Calculated properties

SiClOC(CH3)(CHC(CH3)(O)) adsorbed on Ru/Si-terminated CsCl-type RuSi(110) by optB88-vdW//rev-vdW-DF2 (remark: the same calculation in rev-vdW-DF2 missed its lab check) → E_f vs. CH₄(g), H₂O(g), SiH₄(g), HCl(g) and H₂(g) 2.28 eV
interstitial N₂ in a-InGaZnO with In:Ga:Zn = 5:1:6, at a site beside a void where it rests at charge 0 as an N2 molecule, with N bonded to Zn at 2.13 Å, and N bonded to In at 2.56 Å, Fermi level at the conduction band minimum, against N2 gas by HSE06 hybrid DFT (remark: a learned potential made the glass; not checked against measurements; without dispersion; one site in one model) → E_f (q = 0) 1.41 eV
CH₃CH₂CH₂CH₂_ads on cobalt (0001) by rev-vdW-DF2 (remark: this method missed its lab check) → ΔE_form (ref. CH₄(g) and H₂(g)) 2.02 eV
CH3CH2CH adsorbed on Si-terminated TaSi2(10-12) by optB88-vdW//rev-vdW-DF2 (remark: the same calculation in rev-vdW-DF2 missed its lab check) → ΔE_form (ref. CH₄(g) and H₂(g)) 1.70 eV
self-trapped holes (a peroxide at charge +2) in amorphous InGaZnO4 of low density (5.53 g/cm³), on atoms within a few Å of an O site at the top of the valence band, originally bonded to Zn at 1.92 Å, Zn at 1.93 Å, Zn at 2.03 Å, In at 2.13 Å, Fermi level at the conduction band minimum, against the perfect film by HSE06 (relaxed in HSE06) (remark: a learned potential made the glass; not checked against measurements, and a related check on crystals missed; one site in one model) → E_f (q = +2) 3.84 eV
CCHC adsorbed on Rh(111) already carrying 4.0 CH₃C adsorbates per square nanometre, 1.01 nm² surface supercell by RPBE//rev-vdW-DF2 (remark: the same calculation in rev-vdW-DF2 missed its lab check on clean surfaces) → ΔE_form (ref. CH₄(g) and H₂(g)) 5.11 eV, adsorption energy penalty vs. the clean surface (positive = weaker binding) 0.21 eV
chlorine incorporated in place of oxygen in an amorphous In-Zn-O network (In-to-Zn ratio of 2 to 1), former O site (originally 3 × In at 2.11/2.14/2.16 Å, 1 × Zn at 2.39 Å), EF at CB edge, vs. 1/2 Cl₂ and 1/2 O₂ by HSE06 hybrid DFT (remark: a learned potential made the glass; not checked against measurements; one site in one model) → E_f (q = +1) 1.16 eV
Cu(CF₃C(O)CC(CF₃)O) moiety bound to the (111) face of elemental copper by rev-vdW-DF2 (remark: this method missed its lab check) → formation energy referenced to solid Cu and gas-phase H₂O, CH₄, HF and H₂ 10.60 eV
Mo((CH3)3CNH2)((CH3)3CN)N adsorbed on Mo/N-terminated β-Mo2N(001) by r²SCAN+rVV10//rev-vdW-DF2 (remark: the same calculation in rev-vdW-DF2 missed its lab check) → E_f (vs. Mo(s), CH₄(g), NH₃(g), H₂(g)) 3.86 eV
adsorbed AlHI on Al/Ir-terminated IrAl(110) by rev-vdW-DF2 (remark: this method missed its lab check; a bond is so stretched that an adsorbate may be little more than its pieces; some starts fell apart, so it may be short-lived) → ΔE_form with Al(s) and HI(g) as reference states -3.38 eV
oxygen interstitial defect in a-In-Ga-O, In/Ga = 1/2, site with a peroxide configuration at q = 0, O–Ga = 1.93 Å and O–In = 2.58 Å on one O, O–In = 2.09 and 2.22 Å on the other, EF at the CBM, referenced to ½O₂ by HSE06 hybrid DFT (remark: a learned potential made the glass; not checked against measurements, and a related check on crystals missed; a single hole may be bound too weakly; one site in one model) → E_f (q = -1) 0.28 eV
hole-induced peroxide defect in amorphous Ga₂O₃ (self-trapped holes, net charge +2), on atoms within a few Å of an O site at the top of the valence band, originally bonded to Ga at 1.78 Å, Ga at 1.78 Å, Fermi level at the conduction band minimum, against the perfect film by DD-PBE0 (remark: a learned potential made the glass; not checked against measurements, and a related check on crystals missed; one site in one model) → E_f (q = +2) 6.41 eV
fluorine incorporated in place of oxygen in an amorphous In-Ga-O network (In-to-Ga ratio of 1 to 5), O site with O–Ga bonds of 1.84, 1.90 and 1.98 Å before defect formation, εF at the CBM, μ = ½E(F₂) and ½E(O₂) by DD-PBE0 (remark: a learned potential made the glass; not checked against measurements; one site in one model) → E_f (q = +1) 0.32 eV, E_f (q = -1) 0.94 eV
substitutional fluorine impurity (F_O) in amorphous In-Ga-Zn-O of composition In:Ga:Zn = 2:2:1, relative to half a molecule each of F₂ and O₂, electron chemical potential at the CBM, O site with original nearest neighbours Ga at 1.83, 1.87 Å and In at 2.19 Å by r2SCAN meta-GGA (remark: a learned potential made the glass; not checked against measurements; one site in one model) → E_f (q = +1) -0.86 eV
cyclo[C(CH₂CH₃)(O)CHCHCHCHCH]* on Ru(0001) by optB88-vdW//rev-vdW-DF2 (remark: the same calculation in rev-vdW-DF2 missed its lab check) → formation energy relative to CH₄(g), H₂O(g) and H₂(g) 5.68 eV
SiCl2CH3 adsorbed on Si-terminated IrSi(011) (axes b < a < c) by optB88-vdW//rev-vdW-DF2 (remark: the same calculation in rev-vdW-DF2 missed its lab check) → formation energy with CH₄(g), SiH₄(g), HCl(g) and H₂(g) as reference species -3.06 eV
Mo(CH₃NCH₂)_ads on molybdenum (111) by optB88-vdW//rev-vdW-DF2 (remark: the same calculation in rev-vdW-DF2 missed its lab check) → E_f (vs. Mo(s), CH₄(g), NH₃(g), H₂(g)) 1.02 eV
CHCHCCH* on Al-terminated θ-CuAl₂(001) by RPBE//rev-vdW-DF2 (remark: the same calculation in rev-vdW-DF2 missed its lab check) → ΔE_form (ref. CH₄(g) and H₂(g)) 5.80 eV
O_i in a-In-Ga-Zn-O (In:Ga:Zn = 2:1:2), at a site where it rests at charge 0 as a peroxide ion, with O bonded to Zn at 1.99 Å, Zn at 2.05 Å, and O bonded to Ga at 2.10 Å, In at 2.24 Å, Zn at 2.25 Å, Fermi level at the conduction band minimum, against ½O2 by HSE06 hybrid DFT (remark: a learned potential made the glass; not checked against measurements, and a related check on crystals missed; a single hole may be bound too weakly; one site in one model) → E_f (q = -1) 0.68 eV
Ta(cyclo[CCHCHCHCH]) adsorbed on N-terminated ε-TaN(10-11) by rev-vdW-DF2 (remark: this method missed its lab check) → energy of formation from Ta(s), CH₄(g) and H₂(g) 4.45 eV
H interstitial near the Al₂O₃/4H-SiC(0001) interface, 2.5 Å into the 4H-SiC from interface 1, the Si face, (0001), of 4H-SiC against Al2O3, bonded to 1 C + 1 Si at charge +1, bonded to 3 Si at charge -1, Fermi level at the VBM of 4H-SiC, against H2 molecules by HISS (remark: one site in one model; its depth differs with its charge; not checked against measurements) → E_f (q = +1) -0.07 eV
interstitial O in amorphous In-Ga-Zn oxide (In:Ga:Zn = 1:3:2), at a site where it rests at charge 0 as a peroxide ion, with O bonded to Ga at 1.87 Å, Zn at 2.07 Å, and O bonded to In at 2.19 Å, In at 2.25 Å, Fermi level at the conduction band minimum, against ½O2 by HSE06 (relaxed in HSE06) (remark: a learned potential made the glass; not checked against measurements, and a related check on crystals missed; one site in one model) → E_f (q = 0) 1.02 eV, E_f (q = -1) 0.18 eV, E_f (q = -2) -1.61 eV
H₂ interstitial in amorphous Ga-Zn oxide with a cation ratio of Ga:Zn = 1:5, mean of sites neighboring voids, εF at the CBM, chemical potential set by H₂ gas by HISS (remark: a learned potential made the glass; not checked against measurements) → formation energy of intact H₂ in charge state 0 0.10 eV
Pt(CH3)2Cp adsorbed on Si-terminated PtSi(011) (axes b < a < c) by r²SCAN+rVV10//rev-vdW-DF2 (remark: the same calculation in rev-vdW-DF2 missed its lab check) → energy of formation from Pt(s), CH₄(g) and H₂(g) 6.56 eV
interstitial O₂ in a-InGaZnO with In:Ga:Zn = 2:1:1, at a site next to a void, relaxing in charge state 0 to triplet O₂ with one O not bonded to any metal and the other bonded to Zn at 2.49 Å, Fermi level at the CBM, relative to O₂ gas by r2SCAN meta-GGA (remark: a learned potential made the glass; not checked against measurements, and a related check on crystals missed; without dispersion; one site in one model) → E_f (q = 0) 0.79 eV
adsorbed Al(C₂H₅) on Al/Sc-terminated Al₃Sc(111) by RPBE//rev-vdW-DF2 (remark: the same calculation in rev-vdW-DF2 missed its lab check) → energy of formation from Al(s), CH₄(g) and H₂(g) 1.22 eV
Al(N(CH3)2)(acac) adsorbed on Al/Rh-terminated RhAl(110), acac: acetylacetonate by optB88-vdW//rev-vdW-DF2 (remark: the same calculation in rev-vdW-DF2 missed its lab check) → formation energy referenced to solid Al and gas-phase CH₄, H₂O, NH₃ and H₂ 2.28 eV
adsorbed CH₂C(N)NH on Ni/Si-terminated NiSi(111) by rev-vdW-DF2 (remark: this method missed its lab check) → formation energy relative to CH₄(g), NH₃(g) and H₂(g) 1.44 eV
O_i in a-In-Ga-Zn-O (In:Ga:Zn = 1:4:1), at a site where it rests at charge 0 as a peroxide ion, with O bonded to Ga at 1.90 Å, Zn at 2.00 Å, and O bonded to Ga at 2.00 Å, Ga at 2.18 Å, Fermi level at the conduction band minimum, against ½O2 by HISS (remark: a learned potential made the glass; not checked against measurements, and a related check on crystals missed; one site in one model) → E_f (q = 0) 1.51 eV, E_f (q = -2) -3.07 eV
oxygen vacancy (V_O) in the vicinity of the HfO₂/GaN(0001) interface, interface 1, GaN (0001) (Ga face)/amorphous HfO₂, d = 2.5 Å into the HfO₂, site bonded to 3 Hf atoms, Fermi level at the VBM of GaN, against O₂ molecules by HISS (remark: one site in one model; a lower structure may be missing; not checked against measurements) → E_f (q = +2) -2.49 eV
O vacancy near the amorphous SiO₂/amorphous InGaZnO₄ interface, a-InGaZnO₄, 1.2 Å from interface 2, 3-In-bonded site, EF at a-InGaZnO₄ VBM, chemical potential from the O₂ molecule by HISS (remark: one site in one model; not converged with the cell's size; an unsure charge correction; not checked against measurements) → E_f (q = -2) 11.06 eV
CH₃N(C)CH₂_ads on iridium (111) by optB88-vdW//rev-vdW-DF2 (remark: the same calculation in rev-vdW-DF2 missed its lab check) → formation energy relative to CH₄(g), NH₃(g) and H₂(g) 2.68 eV